| crystal | symmetry | case | functional | theoretical bandgap energy [eV] |
|---|---|---|---|---|
| Cr2Ag2SbS6 | C2/m | (010) surface, 5.4 Å film | HISS | 1.0 |
| AgScCs2F6 | Fm-3m | - | r2SCAN+rVV10 | 4.2 |